Formula; Space group; Functional; Result
IrZnIn4; I4/mcm, no. 140; DFT-r2SCAN; "interband ε2 (0.5 eV) 83; interband ε2 (0.75 eV) 57; interband ε2 (1 eV) 36; interband ε2 (1.25 eV) 26; interband ε2 (1.5 eV) 18; interband ε2 (2 eV) 17"
Ca3In4Al2; C2/m, no. 12; DFT-r2SCAN; "interband ε2 (0.5 eV) 33; interband ε2 (0.75 eV) 24; interband ε2 (1 eV) 27; interband ε2 (1.25 eV) 30; interband ε2 (1.5 eV) 30; interband ε2 (2 eV) 24"
La2Pt3AuGe4; P-4m2, no. 115; DFT-r2SCAN; "interband ε2 (3 eV) 9.0; interband ε2 (5 eV) 8.5"
YPdAuSn; F-43m, no. 216; DFT-r2SCAN; "interband ε2 (3 eV) 6.8; interband ε2 (5 eV) 9.2"
La2Cu2Au; C2/m, no. 12; DFT-r2SCAN; "interband ε2 (0.5 eV) 88; interband ε2 (0.75 eV) 59; interband ε2 (1 eV) 47; interband ε2 (1.25 eV) 35; interband ε2 (1.5 eV) 21; interband ε2 (2 eV) 11"
Nb4AlSb2; I4/mcm, no. 140; DFT-r2SCAN; "interband ε2 (3 eV) 17; interband ε2 (5 eV) 12"
Zr2CuAu3Al2; P3m1, no. 156; DFT-r2SCAN; "interband ε2 (3 eV) 17; interband ε2 (5 eV) 13"
V2H (divanadium hydride); I4_1/amd, no. 141; DFT-r2SCAN; "interband ε2 (3 eV) 21; interband ε2 (5 eV) 7.8"